{"compound": "rutile germania", "space_group": "P4₂/mnm, no. 136", "system": "complex of Ga incorporated on the Ge sublattice and Si incorporated on the Ge sublattice (GaGe–SiGe), charge +1, spin 1, about Cs symmetry, nucleus: Si with 6 O at 1.73 to 1.85 Å, part of the defect, 4.62 Å from the atom with the most spin", "method": "DD-PBE0 on HSE06 geometries", "remark": "the isotropic part lacks core polarization", "²⁹Si isotropic hf coupling (Axx + Ayy + Azz)/3 [MHz]": 9.94, "axial component b of the ²⁹Si hyperfine tensor (A∥ = a + 2b) [MHz]": -0.30}
{"compound": "polar orthorhombic (Pca21) HfO2 with La on 3.12% of the cation sites and P on 3.12% of the cation sites", "system": "stress-free, one quasi-random Hf30LaPO64 cell, lowest unconstrained path found for polarization reversal in 32 formula units", "method": "r²SCAN+rVV10", "remark": "not checked against measurements", "ferroelectric switching energy barrier [meV per formula unit]": 28.3}
{"compound": "an extra Nb atom in amorphous Mo2C", "system": "relaxed from the largest voids, mean over sites", "method": "r²SCAN", "remark": "this method missed its lab check; a learned potential made the glass; single hops understate the barrier to diffusion", "Em of the easiest single hop [eV]": 2.60, "solution energy at the transition state of the lowest-barrier hop (bulk Nb reference) [eV]": 3.10}
{"compound": "clean (110) surface of In₀.₅Ga₀.₅P", "system": "reaction Ga(CH3)3(g) → Ga(CH3)2* + CH3* (dissociative adsorption; Ga(CH3)2 goes to the P atom and CH3 to the Ga atom) at two bonded surface atoms (bare Ga and bare P), surface cell area 1.36 nm²", "method": "ωB97M-V//r²SCAN+rVV10", "remark": "not checked against measurements; one random arrangement of the alloy", "adsorption energy prior to reaction, negative for binding [eV]": -1.17}
{"compound": "a-HfO₂ on monolayer MoS₂", "system": "O vacancy (charge +2; 1.1 Å into the amorphous HfO2 from the interface; nearest its centre are O at 1.1 Å, Hf at 1.9 Å and Hf at 2.5 Å) in a stack", "method": "PBEsol on HSE06+D3(BJ) geometries", "remark": "atoms' shifts narrowly missed their lab check; one small model of the interface; the defect has rebonded away from its first site", "defect-induced initial-state O 1s CLS of a single atom at 3.4 Å from the centre of the defect [eV]": 0.30, "defect-induced initial-state O 1s CLS of a single atom at 3.6 Å from the centre of the defect [eV]": 0.73, "defect-induced initial-state O 1s CLS of a single atom at 3.7 Å from the centre of the defect [eV]": 0.31, "defect-induced initial-state O 1s CLS of a single atom at 4.0 Å from the centre of the defect [eV]": 0.67, "defect-induced initial-state O 1s CLS of a single atom at 4.1 Å from the centre of the defect [eV]": 0.17}
{"compound": "amorphous oxide of In and Ga in the atomic ratio 1:2", "system": "O atom (neighbours Ga at 1.91 Å (which has 4 O), Ga at 1.93 Å (5 O), In at 2.05 Å (5 O); 1.44 Å from the defect) at an O vacancy (charge +2; the missing O was bonded to 1 In and 2 Ga; nearest metals Ga at 1.7 Å, Ga at 2.0 Å, In at 2.5 Å, Ga at 3.0 Å and Ga at 3.0 Å)", "method": "LAK with a full core hole on r²SCAN geometries", "remark": "such values missed their lab check; a learned potential made the glass", "defect-induced shift of the same atom's O K-edge onset [eV]": 0.50, "O K-edge absorption centroid shift relative to the same atom without the defect [eV]": -0.06}
{"compound": "alpha-aluminum oxide", "system": "complex of Ca incorporated on the Al sublattice and Si incorporated on the Al sublattice (CaAl–SiAl), charge -1, spin 1/2, about C1 symmetry, nucleus: O with 3 Al at 1.80 to 1.94 Å, 2.36 Å from the atom with the most spin", "method": "HSE", "remark": "this charge is never the stable one", "¹⁷O HFC principal value Aii (lowest in magnitude) [MHz]": -93.2, "intermediate-magnitude principal value of the ¹⁷O hyperfine tensor [MHz]": -93.3, "¹⁷O HFC principal value Aii (greatest in magnitude) [MHz]": -129, "core correction A1c to the ¹⁷O Fermi-contact hyperfine coupling [MHz]": 7.93}
{"compound": "Al₂O₃ film on the As-terminated In₀.₅Ga₀.₅As(001) substrate", "system": "Al atom (bonded to 5 O at 1.84 to 2.12 Å and 1 As at 2.73 Å; bonded to the added O; 1.4 Å into the amorphous Al2O3 from the interface) at an As dangling bond (backed by one Al, one Ga and one In) with added OH (charge -1; spin moment 1 μB; 0.1 Å into the In0.5Ga0.5As from the interface) in a stack", "method": "HSE06 ΔSCF", "remark": "atoms' shifts narrowly missed their lab check; one small model of the interface; the alloy is an ordered stand-in; the mean of any spin-split line; the passivant doesn't stay bonded at the defect; the defect has rebonded away from its first site; the frozen core made Al's shifts 12% off in test molecules", "Al 2p chemical shift relative to the same atom in the absence of the defect [eV]": -0.49}